First-principles data

Q: What does TM give for ilmenite-type MgGeO3 (space group R-3)?
A: The reciprocal of the direction-averaged inverse hole effective mass is 1.945 m_e.

Task: estimate the MS-PBEl result for KAg₃ZrSe₂S₂ (space group Cmm2, #35).
Answer: reciprocal of the direction-averaged inverse hole effective mass 0.880 m_e and E_mix (ref. KAg₃ZrSe₄ and KAg₃ZrS₄, both P-43m) -5.16 meV/atom